HfCu2Al [P63/mmc], (10-10) surface, 10.8 Å film; DFT (r2SCAN); near-Fermi-level density of states (DOS, window half-width ≈ 0.2 eV) 0.452 states/eV per atom
Ta2NbCr5N4 [P4mm], neutral Cr vacancy (site 3 of 5), 48-atom cell; optPBE-vdW (remark: doubtful); near-Fermi-level density of states (DOS, window half-width ≈ 0.4 eV) 0.473 states/eV per atom; spin polarization near E<sub>F</sub> 8.52 %; net μ<sub>spin</sub> per cell 9.274 μ_B; largest atomic spin magnetic moment 2.240 μ_B
B20 AlPt; DFT (r2SCAN) (remark: doubtful); near-Fermi-level density of states (DOS, window half-width ≈ 0.4 eV) 0.186 states/eV per atom
neptunium (Np) [P4/nmm, #129]; DFT (r2SCAN); lattice constant a 4.570 Å; cell length c 3.475 Å; density 21.69 g/cm3; mean nearest-neighbour distance 2.523 Å; shortest nearest-neighbor distance 2.523 Å [observed: a = 4.9, c = 3.39 Å (β (Ad), form stable at 278-540 C), density 19.36 g/cm³ (β, tetragonal, phase stable 553-850 K)]